Simulation summary

| compound | system | method | remark | quadrupole interaction constant C_Q of the ⁷¹Ga nucleus [MHz] |
|---|---|---|---|---|
| a-InGaZnO4 at a low density of 5.24 g/cm³ | Ga atom (bonded to 4 O; 3.85 Å from the defect) at interstitial H (charge -1; as H on metal; nearest metals Zn at 1.7 Å, Zn at 1.8 Å, Zn at 2.9 Å, In at 3.0 Å and Ga at 3.6 Å) | LAK on r²SCAN geometries | such values missed their lab check; a learned potential made the glass; usually not the lowest form at this charge; includes a lasting rearrangement of the glass | -27.5 |